monoclinic ordered Cs₀.₂Rb₀.₈F in C2/m by r2SCAN+D3(BJ)-ATM -> atomic volume 23 Å³ per atom
cubic MgRhPdZn in F-43m by PBEsol -> atomic volume 14 Å³ per atom